DFT results

CsLiMgS$_{2}$ in I$\bar{4}$m2 | DFT-PBEsol | V/N 24.1 A^3/atom
Ta3W4Mo in R3, neutral W-on-Ta antisite, 32-atom cell, from the pure elements | DFT-PBEsol | defect formation enthalpy ΔH$_{f}$ 0.11 eV